Computed values

When a polar o-phase (Pca21) Hf0.5Zr0.5O2 (001) film with 3 layers of metal ions and vacuum on both sides (polar axis along c, alternating Hf and Zr planes, clean surfaces) is calculated with PBEsol on r2SCAN+rVV10 geometries (remark: not checked against measurements; includes the effect of the field from its faces' net charge; it may have no barrier to the lower form; only metastable), the slab energy in excess of the bulk crystal divided by the total area of both surfaces is 2.178 J m⁻² and the excess energy over the monoclinic bulk crystal (space group P21/c) is 1253.9 meV per cation. When Ti on Hf's site in monoclinic HfO2 (space group P21/c) (charge -1, spin 1/2, about C1 symmetry, nucleus: Hf with 7 O at 2.04 to 2.29 Å, 3.22 Å from the atom with the most spin) is calculated with PBEsol on HSE06 geometries (remark: hardly checked against measurements for such a metal; the isotropic part lacks core polarization), the A_iso(¹⁷⁷Hf) is 3.54 MHz and the ¹⁷⁷Hf dipolar HFC A_dip (A∥ = A_iso + 2A_dip) is 0.16 MHz. We ran ωB97M-V//ωB97X-D3(BJ) on gaseous Ir(CO)3(NO) (name: tricarbonyl(nitrosyl)iridium) and found that its proportion of Ir 5d character in the vertically ionised molecular orbital is 34 %, its proportion of O 2p character in the vertically ionised molecular orbital is 26 %, its proportion of N 2p character in the vertically ionised molecular orbital is 12 %, its proportion of C 2s character in the vertically ionised molecular orbital is 11 %, its proportion of C 2p character in the vertically ionised molecular orbital is 11 % and its proportion of the orbital losing an electron on vertical ionization that is not described by the free atoms' occupied shells is 5 %. When CH2CH2I_ads on platinum (111) is calculated with optB88-vdW//rev-vdW-DF2 (remark: the same calculation in rev-vdW-DF2 missed its lab check), the reaction energy to form it from the gases CH4, HI and H2 is 0.46 eV. When the point defect C_i in monoclinic gallium oxide (total spin moment of 1 μB in the +3 charge state and 0 μB in the +2 charge state, with a metastable structure in the +3 charge state) is calculated with DFT-HSE06 (remark: one charge is never the lowest (negative U); the host also self-traps holes; such energies were too low in their lab check), the vertical optical ionization energy, hole to the valence band, initial charge state +3 is 3.25 eV. We ran a collision-limit estimate on ωB97M-V//PBE0-D3(BJ) on the gas-phase reaction GeCl3(NEt2) → GeCl2(NEt2) + Cl (remark: not checked against measurements) and found that its log10 of an upper bound on the high-pressure rate constant in s⁻¹ at 200 °C is -23.3, its log10 of an upper bound on the high-pressure rate constant in s⁻¹ at 300 °C is -16.2 and its log10 of an upper bound on the high-pressure rate constant in s⁻¹ at 400 °C is -11.2. We ran r2SCAN+rVV10//rev-vdW-DF2 on the reaction BH3* + Cl* → BH2* + HCl* on Mo(110) precovered with 5.3 Cl per nm² (1.12 nm² of surface per periodic cell) (remark: the same calculation in rev-vdW-DF2 missed its lab check on clean surfaces' barriers; the layer rearranges into a higher form than its reference, and a lower one may exist; an adsorbed state may be short-lived) and found that its reverse barrier referenced to the products adsorbed separately is 0.38 eV. When a Si atom (bonded to 3 Cl and Si, and to O of the surface) of intact adsorbed Si2Cl6 on bare amorphous InGaZnO4 (coverage 0.86 per nm²) is calculated with HSE06 ΔSCF on r2SCAN+rVV10 geometries (remark: not checked against measurements; one small patch, and a learned potential made the glass; at best metastable, as a reacted form is lower), the Si 2p3/2 binding energy minus that of Si bonded to 3 Cl and Si in gaseous Si2Cl6 is -0.49 eV.